Cd3SiO5 in P4/nmm, O(i) defect, defect formation energy minimized over growth conditions; r²SCAN with HSE06 band edges; defect formation energy of the +2 charge state for E_F at the valence band edge 0.73 eV; defect formation energy of the +1 charge state for E_F at the valence band edge 0.34 eV
Li3NbO4 in I-43m, N on O's site, site 8c at 0.11 0.11 0.11, in the growth that favours it most; r²SCAN with HSE06 band edges (remark: further charges may be stable); defect formation energy of the +2 charge state for E_F at the valence band edge -0.94 eV